Computed values

With OFR2, we obtain for cubic Ag$_4$O$_4$STe (P2$_1$3) a calculated maximum gap around the Fermi energy of 1.091 eV and a calculated HOMO-LUMO gap of 1.091 eV.
With DD-r²SCANH, we obtain for Co$_{\mathrm{Zn}}$ in zinc oxide (substituted fraction x = 1/24) (remark: doubtful) a calculated maximum gap around the Fermi energy of 2.872 eV. In the lab, undoped ZnO (wurtzite, P63mc) shows a band gap of 3.2 eV.
Calculations on neutral Vac$_{\mathrm{Zn}}$ in rhombohedral cadmium zinc indium oxide CdZnIn$_4$O$_8$ (R3m) (periodic cell with 56 atoms) with DD-r²SCANH yield a calculated maximum gap around the Fermi energy of 1.809 eV, a calculated HOMO-LUMO gap of 0.119 eV, a net μ$_{spin}$ per cell of 2 Bohr magnetons and a maximum spin magnetic moment on a single atom of 0.160 Bohr magnetons.
With r²SCAN+D3(BJ), we obtain for neutral Vac$_{\mathrm{In}}$ (site 2 of 3) in monoclinic scandium indium gallium nitride Sc$_2$In$_3$Ga$_3$N$_8$ (Cm) (periodic cell with 32 atoms) a calculated maximum gap around the Fermi energy of 0.612 eV and a calculated HOMO-LUMO gap of 0.612 eV.
Calculations on Ag substituting for Sr in SrCa3O4 (Pm-3m) (1 in 4) with HSE06 yield a calculated maximum gap around the Fermi energy of 3.535 eV, a calculated HOMO-LUMO gap of 0.000 eV, a net μ$_{spin}$ per cell of 1 Bohr magnetons and a maximum spin magnetic moment on a single atom of 0.310 Bohr magnetons.
With PBEsol, we obtain for neutral Vac$_{\mathrm{N}}$ (site 6 of 6) in trigonal gallium aluminum nitride GaAl$_5$N$_6$ (P3m1) (periodic cell with 48 atoms) (remark: doubtful) a calculated maximum gap around the Fermi energy of 2.487 eV.
With r²SCAN+D3(BJ)-ATM, we obtain for neutral Vac$_{\mathrm{F}}$ (5-fold site) in tetragonal rubidium copper fluoride Rb$_2$CuF$_5$ (P4/mmm) (periodic cell with 32 atoms) a calculated maximum gap around the Fermi energy of 3.246 eV and a calculated HOMO-LUMO gap of 0.000 eV.
With HSE06, we obtain for Pb$_{\mathrm{In}}$ in monoclinic AgIn$_2$SbTe$_2$ (Cm) (substituted fraction x = 1/12) a calculated maximum gap around the Fermi energy of 0.392 eV and a calculated HOMO-LUMO gap of 0.000 eV.
With TASK, we obtain for tetragonal Br$_2$I$_4$PtRb$_2$ (I4/mmm) a calculated maximum gap around the Fermi energy of 0.980 eV and a calculated HOMO-LUMO gap of 0.980 eV.
Calculations on tetragonal Cl$_5$Cs$_2$NbO (I4mm) with r²SCAN+D3(BJ) yield a calculated maximum gap around the Fermi energy of 2.419 eV and a calculated HOMO-LUMO gap of 2.419 eV.
Calculations on Ga$_{\mathrm{In}}$ in orthorhombic potassium sodium indium antimonide K$_2$NaInSb$_2$ (Cmce) (substituted fraction x = 1/4) with TASK yield a calculated maximum gap around the Fermi energy of 1.641 eV and a calculated HOMO-LUMO gap of 1.641 eV.
With LDA, we obtain for tetragonal cesium rubidium sodium selenide CsRbNa$_2$Se$_2$ (P4mm) a calculated maximum gap around the Fermi energy of 1.736 eV and a calculated HOMO-LUMO gap of 1.736 eV.